DFT results

We ran PET-OMat-S (machine-learned potential) on the (0 0 1) face of Ni3In2Sb2 (space group No. 12) (thickness t = 14.9 Å) and found that its surface energy is 0.6 J/m2. When the (1 1 0) face of zinc-blende AlN (thickness t = 9.3 Å) is calculated with GGA-PBEsol, the surface energy is 2.4 J/m2. We ran RPBE on the (1 0 0) face of RuSeTe (space group No. 31) (thickness t = 9.9 Å) (remark: doubtful: it includes the strain energy of another functional's geometry) and found that its surface energy is 1.0 J/m2. When the (001) surface of Mo2Fe (space group Fmmm) (19.3 Å film) is calculated with PET-OMat-S (machine-learned potential), the surface energy is 2.9 J/m2. We ran PBE+D3(BJ) on the (0 1 0) face of ordered In0.5Al0.5Bi (space group No. 38) (thickness t = 9.1 Å) (remark: doubtful: it includes the strain energy of another functional's geometry) and found that its surface energy is 0.6 J/m2. We ran r²SCAN on the (11-20) surface of NaMoO2 (space group R-3m) (5.6 Å film) (remark: doubtful: it includes the strain energy of another functional's geometry) and found that its surface energy is 0.9 J/m2. When the (010) surface of TiSi2 (space group Immm) (8.5 Å film) is calculated with MACE-MPA-0 (machine-learned potential), the surface energy is 1.9 J/m2. When the (1 0 0) face of PtNiGeSi (space group No. 31) (thickness t = 3.5 Å) is calculated with GGA-PBEsol, the surface energy is 1.4 J/m2.